First-principles data

## CuBe in Pm-3m, in shear on (112) along [-1-11], other stresses relaxed
r2SCAN results
remark: the structure may change to another form before the highest stress
separation of the neighboring copper atoms pulled apart most when sheared to 24.5% strain: 3.116 Å
separation of the neighboring copper atoms pulled apart most when sheared to 26.2% strain: 3.147 Å
separation of the neighboring copper atoms pulled apart most when sheared to 28% strain: 3.176 Å
separation of the neighboring copper atoms pulled apart most when sheared to 28.6% strain: 3.186 Å
separation of the neighboring copper atoms pulled apart most when sheared to 29.2% strain: 3.196 Å
separation of the neighboring copper atoms pulled apart most when sheared to 30.3% strain: 3.214 Å

## copper (Cu) in Fm-3m, no. 225, ordered alloy with aluminum at a site fraction x = 1/16 on the copper sublattice, charge-neutral Cu₁₅Al supercell (Im-3m) under uniaxial tensile stress along [110]
r2SCAN results
interatomic distance for the most elongated Cu–Cu neighbor pair under 0% tensile strain: 2.530 Å
interatomic distance for the most elongated Cu–Cu neighbor pair under 1% tensile strain: 2.558 Å
interatomic distance for the most elongated Cu–Cu neighbor pair under 2.5% tensile strain: 2.600 Å
interatomic distance for the most elongated Cu–Cu neighbor pair under 5% tensile strain: 2.672 Å
interatomic distance for the most elongated Cu–Cu neighbor pair under 6.2% tensile strain: 2.708 Å
interatomic distance for the most elongated Cu–Cu neighbor pair under 6.9% tensile strain: 2.727 Å